formula	system	method	remark	result
an O vacancy with added N near the interface of amorphous Al2O3 on amorphous InGaZnO4	0.4 Å into the amorphous Al2O3 from interface 2	HISS	one site in one model; includes a wider rearrangement of the stack; a lower state of another sort isn't counted; an unsure charge correction; a lower structure may be missing; not checked against measurements	E_bind of N (isolated-atom reference, positive = stable against loss of the atom), EF at the amorphous InGaZnO4 VBM 8.51 eV
an O vacancy with added N near the interface of amorphous HfO2 on amorphous SiO2 (model 2)	0.3 Å into the amorphous HfO2 from interface 1	HSE	one site in one model; not checked against measurements	dissociation energy for release of a free N atom, defect charge q = +1 in both initial and final states 5.14 eV; dissociation energy for release of a free N atom, defect charge q = 0 in both initial and final states 5.44 eV; energy released on binding a free N atom, with the Fermi level at the conduction-band minimum of amorphous HfO2 8.50 eV
V_O with added N near the a-SiO2/a-InGaZnO4 interface	0.3 Å into the amorphous SiO2 from interface 1	HISS	one site in one model; a nearby site is lower; a lower state of another sort isn't counted; the passivant doesn't stay bonded at the defect; includes a wider rearrangement of the stack; an unsure charge correction; its depth differs with its charge; not checked against measurements	E_bind of N (isolated-atom reference, positive = stable against loss of the atom), EF at the amorphous InGaZnO4 VBM 9.76 eV; energy required to remove the N atom to a free atom, with the Fermi level at midgap of amorphous InGaZnO4 4.43 eV
V_O with added N near the a-HfO2/a-InGaZn4O7 interface	0.2 Å into the amorphous HfO2 from interface 1	HSE	one site in one model; includes a wider rearrangement of the stack; not checked against measurements	dissociation energy for release of a free N atom, defect charge q = +1 in both initial and final states 5.13 eV
an O vacancy with added N near the interface of amorphous La2O3 on amorphous SiO2	1.8 Å into the amorphous La2O3 from interface 1	HSE	one site in one model; the defect moves or rebonds away from this site; a lower structure may be missing; the passivant doesn't stay bonded at the defect; an unsure charge correction; its depth differs with its charge; not checked against measurements	E_bind of N (isolated-atom reference, positive = stable against loss of the atom), EF at the amorphous La2O3 VBM 9.34 eV
V_O with added N near the a-HfO2/a-In3GaZn2O8 interface	0.0 Å into the amorphous HfO2 from interface 2	HSE	one site in one model; includes a wider rearrangement of the stack; a lower structure may be missing; a nearby site is lower; a lower state of another sort isn't counted; not checked against measurements	E_bind of N (isolated-atom reference, positive = stable against loss of the atom), EF at the amorphous In3GaZn2O8 VBM 5.50 eV
V_O with added N near the a-Hf0.5Zr0.5O2/a-SiO2 interface	1.2 Å into the amorphous Hf0.5Zr0.5O2 from interface 1	r²SCAN	one site in one model; not checked against measurements	dissociation energy for release of a free N atom, defect charge q = 0 in both initial and final states 6.07 eV; energy released on binding a free N atom, with the Fermi level at the conduction-band minimum of amorphous Hf0.5Zr0.5O2 9.03 eV
V_O with added N near the a-La2O3/a-HfO2 interface	0.5 Å into the amorphous HfO2 from interface 1	HISS	one site in one model; a lower structure may be missing; includes a wider rearrangement of the stack; not checked against measurements	dissociation energy for release of a free N atom, defect charge q = +2 in both initial and final states 1.90 eV; E_bind of N (isolated-atom reference, positive = stable against loss of the atom), EF at the amorphous La2O3 VBM 8.63 eV